DFT results

monoclinic PtMnO4 [C2/m] by vdW-DF2 → highest spin moment of any atom 2.742 Bohr magnetons
monoclinic ZnHg3Se3Te [Pm] by Stillinger-Weber (force field) → bulk modulus B0 53 GPa
rhombohedral W2TaN3 [R32] by DFT-LDA → computed bandgap 0.00 eV
HfAuCuIn [F-43m] by SevenNet-0 (machine-learned potential) → E_f -0.29 eV/atom
tetragonal Al5Pt2Co2Rh [P4/mmm] by MACE-MPA-0 (machine-learned potential) → E_f -0.83 eV/atom
rhombohedral TiZr3S8 [R-3m], at 1 GPa by rev-vdW-DF2 → V/N 21.5 Å³ per atom
orthorhombic AlInS2 [Pnma] by rev-vdW-DF2 → E_f -0.88 eV/atom
Nb3B4 [Immm] by HSE12s → density of states within about 0.2 eV of the Fermi energy 0.257 states/eV per atom